Computed values

[ωB97M-V//r2SCAN+rVV10] amorphous Si3N4 with 4.3 NH2 and 4.3 NH per nm², reaction Mo(NtBu)2(NMe2)2 → MoC12H30N4* (in which the surface's N-Si bond parts; Mo(NtBu)2(NMe2)2 = bis(tert-butylimido)bis(dimethylamido)molybdenum), 2.33 nm² cell (remark: not checked against measurements; its edge-sharing tetrahedra may be unusually reactive; one patch of a glass that a learned potential made; other bonds change too; the slab has a lower form): adsorbed-product state energy with respect to the isolated reactants (with annealing of the surface) = -1.88 eV